compound & case & theory & remark & result \\
\hline
hexafluoroacetylacetone (enol) adsorbed on amorphous HfO2 with 6.7 OH per nm² & molecularly adsorbed at 0.84 per nm² & r2SCAN+rVV10 & one small patch, and a learned potential made the glass; at best metastable, as a reacted form is lower in r2SCAN+rVV10; a bond of the surface opens & Bader net charge on the adsorbed molecule or its fragments -0.29 e; adsorption-induced vacuum level shift 0.16 eV \\
atomic H adsorbed on Ir(111) precovered with 15.5 Si per nm² & 1.61 nm² cell & rev-vdW-DF2 & - & net adsorbate charge (Bader partitioning of the electron density) -0.58 e; work function shift upon adsorption -0.07 eV; top harmonic vibrational frequency of the adsorbed species 2114 cm-1 \\
Co(CO) adsorbed on the Co/Si-terminated CoSi$_{2}$(110) surface & - & rev-vdW-DF2 & - & net adsorbate charge (Bader partitioning of the electron density) -0.18 e; work function change upon adsorption at one adsorbate per 1.21 nm² 0.08 eV; top harmonic vibrational frequency of the adsorbed species 2007 cm-1 \\
EtNH2 adsorbed on bare Rh(111) & molecularly adsorbed at 1.01 per nm² & r2SCAN+rVV10 & - & Bader net charge on the adsorbed molecule or its fragments 0.17 e; Δφ upon adsorption -1.18 eV \\
CH$_{2}$C adsorbed on the W(110) surface & - & rev-vdW-DF2 & - & net adsorbate charge (Bader partitioning of the electron density) -1.18 e; work function change upon adsorption at one adsorbate per 1.14 nm² -0.18 eV; top harmonic vibrational frequency of the adsorbed species 2972 cm-1 \\
CHC* on CO-precovered Ru(0001), 3.9 CO nm⁻² & lateral cell area: 1.02 nm² & rev-vdW-DF2 & - & net adsorbate charge (Bader partitioning of the electron density) -0.73 e; work function shift upon adsorption -0.06 eV; top harmonic vibrational frequency of the adsorbed species 3047 cm-1 \\
SiCl4 adsorbed on Cu(100), with half a layer of Cl in fourfold hollows (c(2×2)) & coverage 0.99 per nm², intact & r2SCAN+rVV10 & - & Bader net charge on the adsorbed molecule or its fragments 0.00 e; Δφ upon adsorption -0.02 eV \\
BCl$_{3}$ on bare low-quartz SiO$_{2}$(0001) with siloxane bridges & molecularly adsorbed at 0.70 per nm² & r2SCAN+rVV10 & - & Bader net charge on the adsorbed molecule or its fragments 0.01 e; adsorption-induced vacuum level shift 0.02 eV \\